Compound, Symmetry, System, Method, Remark, Result
LaBiO₃, P4/nmm, -, r²SCAN+U, -, ΔHf -2.57 eV/atom
HoCuO₂, P2₁/c, -, r²SCANh, 4f moments left out, total magnetic moment per atom 0.00 Bohr magnetons per atom
NaSr₅Zn₆O₁₂, Pmn2₁, (101) surface, r2SCAN meta-GGA, -, E_surf 0.85 J m-2
La₄MgNi, F4̄3m, "(111) surface, NM calculation", r2SCAN meta-GGA, -, E_surf 0.82 J m-2